Calculated properties

amorphous InGaZnO4 cooled from the melt at 270 K/ps, Ga atom (bonded to 5 O at 1.80 to 2.08 Å), defect-free, quenched sample 8
functional: r2SCAN with semicore states
remark: such values missed their lab check; a learned potential made the glass
⁷¹Ga quadrupole coupling constant (C_Q): 16.9 MHz

a-GaZnO (Ga:Zn = 2:1), Ga atom (bonded to 5 O at 1.83 to 2.06 Å), defect-free, quenched sample 1
functional: DFT-r2SCAN
remark: such values missed their lab check; a learned potential made the glass
⁷¹Ga quadrupole coupling constant (C_Q): -11.0 MHz
asymmetry η_Q of the quadrupole coupling tensor: 0.50